Calculations on the (112) surface plane of iron palladium [I4₁/amd] with DFT (r2SCAN) yield a workfunction of 4.71 eV.
Calculations on the (101̄7) surface plane of Ta₂Mn₃Co [R3̄m] with DFT (r2SCAN) yield a workfunction of 3.94 eV.